orthorhombic TiTaNbMo (Imm2)
functional: r2SCAN
DOS(EF) (with SOC): 1.03 per eV per atom

rhombohedral Na3AmCl6 (R3)
functional: r2SCAN+rVV10 shifted to the HSE06 gap
zero-frequency electronic refractive index: 1.62
ε∞: 2.63
refractive index n (λ = 589 nm): 1.64
zero-frequency electronic birefringence Δn(0): 0.007
Δn at 589 nm: 0.007
Abbe number: 44

tetragonal Na2BeGeSe4 (I-4)
functional: r2SCAN
me* in the ab plane: 2.8 m_0
me* along c: 0.87 m_0

hexagonal HfNiC (P-62m)
functional: r2SCAN
ratio of absorption cross-section to particle volume for a small sphere suspended in water at wavelengths of 400 to 700 nm: 11 μm²/μm³
ratio of absorption cross-section to particle volume for a small sphere suspended in water at wavelengths of 700 to 1350 nm: 5.1 μm²/μm³

monoclinic ScPd8Sb2 (C2/m)
functional: r2SCAN
Re(ε) at 633 nm: -1.0
imaginary part of the dielectric function at 633 nm: 20

orthorhombic LaPd4Cu (Cmmm)
functional: r2SCAN
modulus of rigidity (G): 44.8 GPa
E: 121 GPa
Poisson's ratio: 0.35
theoretical density: 9.78 g cm⁻³
bulk modulus: 134 GPa
universal anisotropy: 0.30

monoclinic Zr2TiNi3PdAs4 (Pm)
functional: r2SCAN
average Bader charge of Zr: 1.62 e
average Bader charge of Ti: 1.43 e
average Bader charge of Ni: -0.17 e
average Bader charge of Pd: -0.48 e
average Bader charge of As: -0.92 e

rhombohedral LaYS2 (R3m)
functional: r2SCAN
NN Y–S separation: 2.71 Å
NN La–S separation: 2.91 Å

rhombohedral CaMgAu4Zn2 (R-3m)
functional: r2SCAN
remark: metallic, and in good metals electrons carry most of the heat
bulk modulus divided by modulus of rigidity: 3.25
longitudinal sound velocity: 3.05 km/s
transverse acoustic velocity: 1.42 km/s
average elastic wave velocity vm: 1.60 km/s
Debye temperature: 180 K
minimum lattice contribution to the thermal conductivity: 0.47 W m⁻¹ K⁻¹

rhombohedral CsCuRu2O8 (R-3)
functional: r2SCAN+U
occupation n_2p per O atom: 4.7
centre of gravity of the occupied O 2p states with respect to the Fermi energy: -4.41 eV

cubic Ba4TiP4 (P-43n)
functional: r2SCAN+rVV10
bulk modulus divided by modulus of rigidity: 2.28
longitudinal sound velocity: 4.14 km/s
transverse acoustic velocity: 2.18 km/s
average elastic wave velocity vm: 2.44 km/s
Debye temperature: 229 K
minimum lattice contribution to the thermal conductivity: 0.47 W m⁻¹ K⁻¹

hexagonal RbLu(SeO3)2 (P6_3mc)
functional: r2SCAN shifted to the HSE06 gap
zero-frequency electronic refractive index: 1.74
ε∞: 3.03
refractive index n (λ = 589 nm): 1.77
zero-frequency electronic birefringence Δn(0): 0.143
Δn at 589 nm: 0.154
Abbe number: 43

trigonal NaCaRuCl6 (P-31c)
functional: r2SCAN+rVV10
average Bader charge of Na: 0.89 e
average Bader charge of Ca: 1.60 e
average Bader charge of Ru: 1.23 e
average Bader charge of Cl: -0.62 e

monoclinic Cs2NaTl3I6 (C2/m)
functional: r2SCAN+rVV10
NN Na–I separation: 3.30 Å
NN Tl–I separation: 3.44 Å
NN Cs–I separation: 3.72 Å

orthorhombic Nb14PdPt (Cmmm)
functional: r2SCAN
mean atoms-in-molecules (AIM) basin volume for Nb: 17.1 Å³
mean atoms-in-molecules (AIM) basin volume for Pd: 19.7 Å³
mean atoms-in-molecules (AIM) basin volume for Pt: 22.6 Å³

HfZr4Fe5 (P4/mmm)
functional: r2SCAN
average Bader charge of Hf: 1.24 e
average Bader charge of Zr: 1.23 e
average Bader charge of Fe: -1.24 e